Formula & System & Functional & Remark & Q$_{Bader}$ of Ru (ground state) [e] & Bader charge of Ru with the core hole (hole charge included) [e] & Difference between the highest and lowest initial-state Ru 3d5/2 shifts of like atoms [eV] \\
\hline
bare Ru(0001) & surface Ru atom (bonded to 9 Ru, and to W of the adsorbate; level with the adsorbate-free surface's top heavy atom; one of 2 alike) beside the adsorbed product of the step W(CO)5* → W(CO)4* + CO* (earlier: W(CO)6 dissociates at its bond to CO), coverage 0.99 per nm² & r2SCAN on r2SCAN+rVV10 geometries & the product may have lower forms & 0.03 & -0.24 & 0.05 \\